Computed values

1. tetragonal Y<sub>5</sub>Bi<sub>4</sub>S (I4/m, #87): HSE06 (remark: doubtful: it includes the strain energy of another functional's geometry) E<sub>form</sub> -1.31 eV per atom
2. hexagonal HfNi<sub>3</sub>Ge<sub>2</sub> (P6<sub>3</sub>/mmc, #194): r²SCAN+rVV10 (remark: doubtful: it includes the strain energy of another functional's geometry) E<sub>form</sub> -0.50 eV per atom
3. Cs3KTa3BiO12 (R-3m): PBEsol E<sub>form</sub> -2.20 eV per atom
4. orthorhombic ordered Mg<sub>0.5</sub>Cd<sub>0.5</sub>S<sub>0.75</sub>Se<sub>0.25</sub> (Pmmm, #47): HSE06 E<sub>form</sub> -1.03 eV per atom
5. Ba6NiAu (P-31c): MS1 (remark: doubtful: it includes the strain energy of another functional's geometry) E<sub>form</sub> -0.19 eV per atom
6. CaPtGe (P213): PBEsol E<sub>form</sub> -0.85 eV per atom
7. orthorhombic CsGaP (Immm, #71): r2SCAN E<sub>form</sub> -0.49 eV per atom
8. Sr2AgAl (P21/m): HSE06 (remark: doubtful: it includes the strain energy of another functional's geometry) E<sub>form</sub> -0.20 eV per atom
9. Mo5S3Se7 (Cm): r²SCAN+D3(BJ) E<sub>form</sub> -0.84 eV per atom
10. La2CuAl6Si4 (R-3m): PET-OMAD-S (machine-learned potential) E<sub>form</sub> -0.35 eV per atom
11. monoclinic Bi<sub>3</sub>SbS<sub>2</sub>Se<sub>4</sub> (Pm, #6): r²SCAN+D3(BJ)+SOC E<sub>form</sub> -0.32 eV per atom
12. rhombohedral Ag<sub>3</sub>Cu<sub>4</sub> (R-3m, #166): PBEsol E<sub>form</sub> 0.10 eV per atom